Computed values

crystal	case	theory	remark	result
substitutional fluorine impurity on a host site 2.2 Å below the stepped (211) face of iridium	-	rev-vdW-DF2	this method missed its lab check on pure metals	substitution energy of F for Ir (F referenced to gas-phase HF minus ½ H₂, Ir to solid Ir) 3.71 eV; segregation energy ΔE_seg referenced to a like site 4.6 Å beneath the surface (negative values favour this site) -0.68 eV
the aqueous cleavage of the Si-F bond of Si(OH)F2-F by water (helped by HF)	3 further explicit waters, etchant at 1 mol/L, associative path	ωB97M-V/SMD//B3LYP-D4	this method missed its lab check	gas-phase electronic energy component of the Gibbs free energy of activation at 25 °C -1.1 kJ/mol; implicit-solvent correction to the activation free energy at 25 °C 86.4 kJ/mol; ΔZPVE term in ΔG‡ (25 °C) -15.9 kJ/mol; thermal enthalpy contribution to ΔG‡ at 25 °C -1.4 kJ/mol; −TΔS‡ at 25 °C -0.5 kJ/mol
amorphous In-Ga oxide (In:Ga = 3:1)	O atom (neighbours Ga at 1.90 Å (which has 5 O), In at 2.10 Å (5 O), In at 2.20 Å (6 O), In at 2.32 Å (6 O)), defect-free, quenched sample 3	r2SCAN ΔSCF	not checked against measurements; a learned potential made the glass	ΔBE(O 1s) relative to the O mean in the defect-free film 0.33 eV
formation of Hacac* and Ru(acac)* from Ru(acac)2* and H* on Ru(0001)	Hacac: acetylacetone (enol), acac: acetylacetonate	harmonic transition-state theory on optB88-vdW//rev-vdW-DF2	the same calculation in rev-vdW-DF2 missed its lab check on barriers; the saddle is only one stage's, and another may be higher; DFT didn't follow the whole path	lg(kf/s⁻¹) at 200 °C, site-normalised, unit coverages -5.3; lg(kf/s⁻¹) at 300 °C, site-normalised, unit coverages -1.7; lg(kf/s⁻¹) at 400 °C, site-normalised, unit coverages 0.9; log10 of the reverse rate coefficient in s⁻¹ per surface site at 300 °C, for unit coverages of the reacting species 2.6